Computed values

Q: What does r²SCAN give for Al₂B₂PN₃ [P3m1, no. 156] (remark: doubtful: it includes the strain energy of another functional's geometry)?
A: The mixing energy relative to AlBN₂ and AlBP₂ in the P3m1 structure is -14.54 meV/atom.